First-principles data

In2GaAlSbP3 (space group Pm) was studied in hybrid DFT (HSE06) (remark: doubtful: it includes the strain energy of another functional's geometry), where its ΔE_mix vs. Pm Ga3AlSbP3 and Pm In3AlSbP3 equals -22.38 meV atom⁻¹.